DFT results

CdSb2 (space group I4122), temperature: 300, bands: hse06, carriers: holes, doping: 19 by AMSET without the carriers' screening of phonons (r2SCAN's bands fitted to HSE06's, with spin-orbit coupling) => thermoelectric power from AMSET for 10¹⁹ holes/cm³ at 300 K 234 uV/K, maximum p-type power factor at 300 K from AMSET 44.8 μW/(cm K²), p-type PF_max (AMSET, best axis, 300 K) 53.7 μW/(cm K²), best-to-worst-axis S²σ ratio at 300 K from AMSET, at the hole concentration that maximises the best-axis S²σ 1.9, ZT_max (p-type, T = 300 K, κ_ph assumed) 0.52
6H-GaP (space group P63mc), temperature: 300, bands: hse06, carriers: holes, doping: 19 by AMSET (r2SCAN's bands fitted to HSE06's, with spin-orbit coupling) => thermoelectric power from AMSET for 10¹⁹ holes/cm³ at 300 K 286 uV/K, maximum p-type power factor at 300 K from AMSET 20.0 μW/(cm K²), p-type PF_max (AMSET, best axis, 300 K) 22.5 μW/(cm K²), best-to-worst-axis S²σ ratio at 300 K from AMSET, at the hole concentration that maximises the best-axis S²σ 1.5, ZT_max (p-type, T = 300 K, κ_ph assumed) 0.45
α-SnS, temperature: 300, bands: hse06, carriers: holes, doping: 19 by AMSET without the carriers' screening of phonons (r2SCAN's bands fitted to HSE06's, with spin-orbit coupling) => thermoelectric power from AMSET for 10¹⁹ holes/cm³ at 300 K 283 uV/K, maximum p-type power factor at 300 K from AMSET 8.6 μW/(cm K²), p-type PF_max (AMSET, best axis, 300 K) 16.2 μW/(cm K²), best-to-worst-axis S²σ ratio at 300 K from AMSET, at the hole concentration that maximises the best-axis S²σ 12.2, ZT_max (p-type, T = 300 K, κ_ph assumed) 0.21
r-BN (space group R3m), temperature: 300, carriers: holes, doping: 19 by AMSET in r2SCAN => thermoelectric power from AMSET for 10¹⁹ holes/cm³ at 300 K 506 uV/K
RbSnGe2As3 (space group Pnma), temperature: 300, bands: hse06, carriers: holes, doping: 19 by AMSET without the carriers' screening of phonons (r2SCAN's bands fitted to HSE06's, with spin-orbit coupling) => thermoelectric power from AMSET for 10¹⁹ holes/cm³ at 300 K 369 uV/K, maximum p-type power factor at 300 K from AMSET 5.1 μW/(cm K²), p-type PF_max (AMSET, best axis, 300 K) 9.8 μW/(cm K²), best-to-worst-axis S²σ ratio at 300 K from AMSET, at the hole concentration that maximises the best-axis S²σ 5.1, ZT_max (p-type, T = 300 K, κ_ph assumed) 0.13
CsCuO (space group Cmcm), temperature: 300, bands: hse06, carriers: holes, doping: 19 by AMSET without the carriers' screening of phonons (r2SCAN's bands fitted to HSE06's, with spin-orbit coupling) => thermoelectric power from AMSET for 10¹⁹ holes/cm³ at 300 K 382 uV/K, maximum p-type power factor at 300 K from AMSET 2.8 μW/(cm K²), p-type PF_max (AMSET, best axis, 300 K) 8.9 μW/(cm K²), best-to-worst-axis S²σ ratio at 300 K from AMSET, at the hole concentration that maximises the best-axis S²σ 1000, ZT_max (p-type, T = 300 K, κ_ph assumed) 0.07